Computed values

the BiInO3(001) surface [No. 62] (11.2 Å film) was studied in HSE, where its mean nearest-neighbor separation equals 2.094 Å, its geometric slab thickness excluding atomic radii equals 10.43 Å and its minimum distance between any two atoms equals 2.043 Å.